α-cristobalite SiO2(101) with 4.9 single silanols per nm², band of the O-H stretch of OH bonded to Si (one mode per cell) at the reacting site after the step O-HfBr3* + NH3 → O-HfBr2(NH2)* + HBr (earlier: HfBr4 binds at O-H and loses Br as HBr), 1.6 nm² cell by HSE06-D3(BJ) (remark: the product may have lower forms) -> mean length of the stretching bonds 0.958 Å
Al2O3 on Al0.25Ga0.75N(0001), added F atom (bonded to 1 Al at 1.79 Å and 1 Ga at 1.92 Å with an angle of 164°; 0.6 Å into the Al0.25Ga0.75N from the interface at the Ga face (0001) of Al0.25Ga0.75N) at an N vacancy with added F (charge 0; 0.6 Å into the Al0.25Ga0.75N from the interface at the Ga face (0001) of Al0.25Ga0.75N) in a stack by HSE06 ΔSCF (remark: atoms' shifts narrowly missed their lab check; one small model of the interface; the glass has partly ordered) -> core-level F 1s binding energy (from the valence band maximum of Al0.25Ga0.75N, calibrated to one measured line) 683.90 eV
monoclinic HfO2, substitutional silver impurity at the hafnium site, charge -2, spin 1/2, about C1 symmetry, nucleus: Ag with 4 O at 2.06 to 2.23 Å, part of the defect and with the most spin by PBEsol on HSE06 geometries (remark: transition-metal guests' couplings missed their lab check; the orbital term is left out, and may be large) -> isotropic ¹⁰⁷Ag hyperfine coupling a 62.9 MHz, axial ¹⁰⁷Ag hyperfine coupling b (A∥ = a + 2b) 30.5 MHz
HBr on the AlN(0001) surface with three F atoms per four top-layer Al, coverage 1.00 per nm², reacted: split into Br (on Al) and H (on F), 1 Br-H bond opened by rev-vdW-DF2//r²SCAN+rVV10 (remark: not checked against measurements; the slab has an unscreened polarization field; other products may be lower) -> reactive adsorption energy from the gas (negative if exothermic) -1.11 eV
planar-constrained hexagonal h-AlN with 16.7% of the cations replaced by Zn and 16.7% by Si, Al32Zn8Si8N48 SQS supercell, one configuration, coherent with wurtzite (0001) at -1% biaxial strain by DFT (PBEsol) (remark: not checked against measurements) -> lattice constant a 3.074 Å, lattice constant c 4.709 Å
the aqueous oxidation of the Si-Ge bond of SiH(GeH3)(OH)-GeH3 (a cluster model of SiGe) by H2O2 with NH3, 3 further explicit waters, etchant at 1 mol/L, its parts already together, multistep oxidation by PBE0-D3(BJ)/SMD//B3LYP-D4 (remark: this method missed its lab check; ωB97M-V's barriers for Ge and SiGe are far above those from measured etch rates) -> Gibbs energy barrier at 25 °C (largest rise from the reactants or any minimum reached first) 38.3 kJ/mol, log10 of the Eyring rate per bond in s⁻¹ (25 °C, 1 mol/L of preassociated etchant) 6.1
bare Cu(111), C atom (bonded to N and 3 C; one of 2 alike) of intact adsorbed SiH2(NHtBu)2, coverage 0.67 per nm² by r²SCAN ΔSCF on r²SCAN+rVV10 geometries (remark: not checked against measurements) -> initial-state part of the C 1s shift (relative to C bonded to N and 3 C in gaseous SiH2(NHtBu)2, after adding the adsorbate-free surface's work function) 1.30 eV
indium zinc oxide (amorphous, 1 In per 2 Zn), Zn atom (bonded to 4 O; 3.91 Å from the defect) at an O vacancy holding two H (charge 0; as two H on metals; the missing O was bonded to 1 In and 3 Zn; nearest metals Zn at 1.9 Å, Zn at 2.0 Å, In at 2.1 Å, Zn at 2.7 Å and Zn at 2.9 Å) by r2SCAN meta-GGA (remark: such values missed their lab check; a learned potential made the glass) -> quadrupole coupling C_Q of ⁶⁷Zn 26.6 MHz, field-gradient asymmetry η 0.63
3C-CSi (F-43m), substitutional yttrium impurity at the silicon site, charge state +1, 2 unpaired electrons by r²SCAN + T-matrix (remark: not checked against measurements; the defect's scattering is probably a little low; a charged defect's resonance can depend on the cell's size; leaves out scattering by the defect's spin or reorientation) -> lowest resonant phonon-scattering frequency (sharp or broad, from the scattering phase shifts) 2.8 THz
MgO(111) with a bridging OH density of 13.1 nm⁻², band of the umbrella of CH3 bonded to N (6 modes per cell) at the reacting site after the step O-H* + Hf(NMe2)4 → O-Hf(NMe2)3* + HNMe2, 0.9 nm² per periodic cell by DFT (PBEsol) (remark: such values missed their lab check in r2SCAN+rVV10; the product may have lower forms) -> harmonic wavenumber (intensity-weighted mean) 1363 cm-1
surface formed when 8.5 Br atoms per nm² are added to clean Si(100) with p(2×2) dimer buckling, recoil ejection of SiBr3 from the surface, 1.18 nm² cell, 0 K, one simulation of a 2.623 eV kick along the outward normal to the whole SiBr3 unit, which is anchored by 1 Si-Si bond and whose Si sits 1.48 Å below the top atom by r²SCAN molecular dynamics (remark: may be off, as the trajectory didn't conserve energy well) -> kinetic energy of the SiBr3 along the normal (at 39.58 fs) 2.12 eV, kinetic energy of the SiBr3 along the normal (at 83.3 fs) 1.38 eV, kinetic energy of the SiBr3 along the normal (at 146.89 fs) 0.47 eV, kinetic energy of the SiBr3 along the normal (at 293.96 fs) 0.10 eV, kinetic energy of the SiBr3 along the normal (at 484.74 fs) 0.08 eV
HfO4Zr (Pc), yttrium-vacancy pair (Y_{Zr}–V_{O}), polar orthorhombic phase, Hf and Zr in alternate (001) planes, charge 0, spin 1/2, on the O site with 1 Hf and 2 Zr at a mean 2.11 Å, about C1 symmetry, nucleus: O with 2 Hf at 2.04 to 2.13 Å and 1 Zr at 2.17 Å, 2.13 Å from the atom with the most spin by HSE06 hybrid DFT -> principal ¹⁷O hyperfine value (smallest in size) -5.99 MHz, principal ¹⁷O hyperfine value (middle in size) -6.14 MHz, principal ¹⁷O hyperfine value (largest in size) -11.6 MHz, core-polarization part of the isotropic ¹⁷O hyperfine coupling 1.04 MHz